| Crystal | Symmetry | Theory | Remark | net magnetization [μB/atom] |
|---|---|---|---|---|
| InThNSe2 | P21/m | r2SCAN | - | 0.00 |
| Mn3Pd4Sn | I4/mmm | r2SCAN | - | 0.00 |
| HfPdSb | Pnma | r2SCAN | - | 0.00 |
| PbCdInF7 | Cm | HSE06 | - | 0.00 |
| KLaSiSe4 | P21 | r²SCAN+rVV10 | - | 0.00 |
| KPdSbO5 | C2/m | r²SCAN+rVV10 | - | 0.00 |
| FePd2Cu | I4/mmm | r2SCAN | - | 0.99 |
| MnIr3 | P63/mmc | r2SCAN | - | 0.00 |
| Cr2RhVS6 | R-3 | r²SCAN+rVV10 | - | 0.00 |
| RbMnTiO4 | C2/m | r²SCAN+U+rVV10 | - | 0.00 |
| KAgO | I4/mmm | r²SCANh | - | 0.00 |
| MgScAlO4 | R3m | r2SCAN | - | 0.00 |
| ReFeB | Pnma | PBE | - | 0.00 |
| PtTh2OCl | P-3m1 | r²SCAN+rVV10 | - | 0.12 |
| SrAuSi | P-6m2 | r2SCAN | - | 0.00 |
| ordered Cs0.5Rb0.5Au | P-3m1 | PBE | - | 0.00 |
| LaMn2CAs | Cmcm | r2SCAN | - | 0.00 |
| LiB2O3F | P21 | PBE | - | 0.00 |
| Ca2PtSn | Fm-3m | PBE | - | 0.00 |
| Cs3Zr2Cl9 | R-3c | r²SCAN+rVV10 | - | 0.00 |
| (C6H8N2)(I2) | C2/m | r²SCAN+D4 | - | 0.00 |
| MgSnSb2 | I-42d | PBE | - | 0.00 |
| double perovskite Cs2NaFeCl6 | Fm-3m | r²SCAN+rVV10 | - | 0.00 |
| Mg2NCl | I-42d | r2SCAN | - | 0.00 |
| H2SiO | P21/m | r2SCAN | - | 0.00 |
| B2 TiCo | - | r2SCAN | - | 0.45 |
| O2-LiCoO2 | - | r²SCAN+rVV10 | - | 0.00 |
| CaGdZr3N5 | R3m | r2SCAN | the magnetic order is undecided | 0.70 |
| MnFeAlO4 | Imma | r2SCAN | - | 0.00 |
| LiMnCoSb | F-43m | PBE | - | 1.00 |
| TlRuO3 | P-31m | r2SCAN | - | 0.00 |
| Co2OCl2 | P-3m1 | r²SCAN+rVV10 | - | 0.00 |